At the DFT-PBEsol level, Ga3AgPd4La2 [P-4m2, no. 115] (remark: doubtful: the k-mesh, or the interpolation on it, may be too coarse) shows a lattice constant a of 4.073 Å and a lattice constant c of 11.58 Å.
At the SCAN level, a V_{Ga}^{0} center (site 4 of 4) in Ga2BP3 [P3m1, no. 156] (48-site supercell, all Δμ = 0 relative to the elemental phases) (remark: doubtful: it includes the strain energy of another functional's geometry) shows a defect formation energy of 3.34 eV.
At the DFT-PBEsol level, a neutral N vacancy (next to 1 Mo and 5 W) in W3MoN4 [Pmn21] (32-atom cell, from the pure elements) shows a defect formation energy of 0.12 eV.
At the PET-OMat-S (machine-learned potential) level, a neutral N vacancy (site 4 of 5) in InGaN2 [Amm2] (32-atom cell, from the pure elements) shows a defect formation energy of 2.08 eV.